Computed values

Within DFT-r2SCAN, Ba3Zn2In2Sn4 (P-3m1) is found to have a heat of formation of -0.5 eV atom⁻¹.
Within DFT-r2SCAN, silver bismuth palladium fluoride (AgBiPdF$_6$) (P4$_2$nm, No. 102) is found to have a heat of formation of -1.8 eV atom⁻¹.
intermetallic Ba$_5$Ag (C2/m, No. 12) was studied in DFT-r2SCAN, where its heat of formation equals -0.1 eV atom⁻¹.
Sr2Zn5Sn3 (Ibam) was studied in DFT-r2SCAN, where its heat of formation equals -0.4 eV atom⁻¹.